Crystal	Space group	Method	Result
Hf3Zr3CoGa2	P-62m	r2SCAN meta-GGA	site-resolved magnetic moment (Hf) 0.07 μB; site-resolved magnetic moment (Zr) 0.05 μB; site-resolved magnetic moment (Co) 0.14 μB
Sr$_{2}$CuRh$_{3}$O$_{8}$	Cm, monoclinic	r2SCAN meta-GGA	effective electron mass in the b direction 8.2 m_e; m$_{e}$* at 16° from the ab-plane normal 14 m_e
MgCoIrGa	F-43m	r2SCAN meta-GGA	maximum local spin magnetic moment μ$_{spin}$ within a sphere 1.36 μB
CoPd$_{3}$Al$_{6}$	P3m1, trigonal	r2SCAN meta-GGA	occupation n_3d per Co atom 8.1; cobalt 3d band centre (filled states only, Fermi level at zero) -1.36 eV; occupation n_4d per Pd atom 9.3; palladium 4d band centre (filled states only, Fermi level at zero) -4.24 eV; occupation n_3p per Al atom 2.1; aluminum 3p band centre (filled states only, Fermi level at zero) -3.58 eV
Cs2NbI4Cl2	I4/mmm	r2SCAN+rVV10	DOS-weighted average of E − E$_{VBM}$ over occupied Cl 3p states -3.82 eV
LaRh$_{2}$Zn$_{2}$B	P4/mmm, tetragonal	r2SCAN meta-GGA	modulus of rigidity 81.1 GPa; Young's modulus E 202 GPa; Poisson ratio 0.25; density 8.21 g/cm3; K 131 GPa; universal anisotropy 0.34
Mg$_{2}$Pt$_{8}$Sb	P4/mmm, tetragonal	r2SCAN meta-GGA	shortest Pt–Sb distance 2.70 angstrom; shortest Mg–Pt distance 2.77 angstrom; first-neighbor distance r(Pt–Pt) 2.77 angstrom
LiVN$_{2}$	Pna2$_{1}$, orthorhombic	HSE06 hybrid DFT	calculated energy gap 2.28 eV
NaBa$_{4}$Sb$_{3}$O	I4/mcm, tetragonal	r2SCAN+rVV10	mean Bader charge on sodium atoms 0.81 e; mean Bader charge on barium atoms 1.31 e; mean Bader charge on antimony atoms -1.54 e; mean Bader charge on oxygen atoms -1.45 e
Ca1 Hg1 I4	P2/m, #10	r2SCAN+rVV10	in-plane effective electron mass m*$_{e}$,∥ 0.46 m_e; electron density-of-states effective mass 1.1 m_e; effective density of states in the conduction band at 300 K 2.7e+19 per cm³; energy separation to the next conduction band 2.86 eV; hole eff. mass 1.3 m_e; in-plane effective mass of holes 1.0 m_e
MnTaS4	P2/m	r2SCAN+rVV10	ħω_p 2.26 eV; √⟨v_F²⟩ 3.70 ×10⁵ m/s; electrical resistivity times electron MFP 38.4 ×10⁻¹⁶ Ω m²; ω$_{p}$,min 1.04 eV; maximum plasma frequency 2.97 eV; figure of merit ρλ along the optimal transport axis 22.8 ×10⁻¹⁶ Ω m²
Ba2CaPt7B2	R-3m	r2SCAN meta-GGA	ħω_p 2.85 eV; √⟨v_F²⟩ 5.45 ×10⁵ m/s; electrical resistivity times electron MFP 34.6 ×10⁻¹⁶ Ω m²; ω$_{p}$,min 2.06 eV; maximum plasma frequency 3.99 eV; figure of merit ρλ along the optimal transport axis 18.9 ×10⁻¹⁶ Ω m²